The recoil ejection of F from the surface of initially bare Si(100), with buckled dimers (p(2×2)), then modified (added F: 8.5 per nm²) (kick along the outward normal to the F atom, which has 1 F-Si bond to the surface and is outermost, 1.18 nm² cell at 0 K) was studied in PBEsol on r2SCAN geometries (remark: the same calculation in r2SCAN missed its lab check on differences between elements' cohesive energies), where its frozen-atom removal energy (to take neutral F far away with every atom frozen) equals 6.08 eV. The recoil ejection of N from the surface of β-Si3N4(0001) with 6.0 F and 6.0 NH per nm² (N bonded to 3 Si atoms of the slab and 1.13 Å lower than the highest atom, initial velocity along the outward normal, 1.50 nm² supercell, T = 0 K) was studied in r2SCAN+rVV10 on r2SCAN geometries (remark: not checked against measurements), where its frozen-atom removal energy (to take neutral N far away with every atom frozen) equals 11.74 eV.